| Crystal | Space group | Case | Functional | Remark | Enthalpy of formation [eV atom⁻¹] |
|---|---|---|---|---|---|
| orthorhombic Hf3Sc3Rh4In6 | No. 38 | - | GAM | - | -0.48 |
| ScGe2GaTe5 | P3m1 | - | rev-vdW-DF2 | - | -0.42 |
| Cd4Se3Te | - | sheet | PBEsol+SOC | doubtful: it includes the strain energy of another functional's geometry | -0.30 |
| rhombohedral ordered Mg0.5Zn0.5S0.75Se0.25 | No. 160 | - | SCAN+rVV10 | doubtful: it includes the strain energy of another functional's geometry | -1.24 |